Crystal  Space group  Functional  Result
TiMnTlS3  Cmcm, #63  r²SCAN  formation energy per atom -1.12 eV per atom
Co2Mn3FeP6O24  P1, #1  r²SCAN+U  shear modulus of elasticity 46.3 GPa; Young's modulus 126 GPa; Poisson ratio 0.36; density ρ 3.58 g/cc; bulk modulus −V(∂P/∂V) 147 GPa; AU 2.3
LaMgNiIn3  Pmma  r²SCAN  stiffness matrix element C11 106 GPa; stiffness matrix element C12 57.7 GPa; stiffness matrix element C13 41.3 GPa; stiffness matrix element C22 118 GPa; stiffness matrix element C23 41.7 GPa; stiffness matrix element C33 118 GPa
Fe6V7  R-3m, #166  r²SCAN  volume 12.3 Å³ per atom
WCs2Br2F4  I4/mmm, #139  r²SCAN+U+rVV10  ab-plane effective electron mass 46 m_0
AgSnSbS4  Imma  r²SCAN  energy above the hull (EAH) 45 meV atom⁻¹; cohesive energy 3.24 eV per atom; density ρ 4.72 g/cc; formation energy with SOC -0.309 eV per atom
K2LaUS4  P2/m  r²SCAN+rVV10  volume 27.9 Å³ per atom
GaInZnSe3S  P1, #1  r²SCAN+rVV10  effective mass of holes in a direction inclined at 16° to [1−1−1] 0.56 m_0; effective mass of holes in a direction inclined at 15° to [1−11] 0.86 m_0; effective mass of holes in a direction inclined at 17° to [11−1] 2.2 m_0